Calculated properties

Task: estimate the HSE06 result for a substitutional Y impurity at the Hf site (Y_Hf) in ferroelectric orthorhombic hafnia (charge +1, spin 1, about C1 symmetry, nucleus: Hf with 7 O at 2.05 to 2.21 Å, 4.2 Å from the atom with the most spin) (remark: a lower, rearranged state exists; the defect's images may have set the spin's place; the electron may be partly the host's own; the isotropic part lacks core polarization).
Answer: smallest-magnitude principal value of the ¹⁷⁷Hf hyperfine tensor -10.6 MHz, ¹⁷⁷Hf principal hyperfine coupling constant (middle by magnitude) -11.4 MHz and principal component of A(¹⁷⁷Hf) with the largest absolute value -12.0 MHz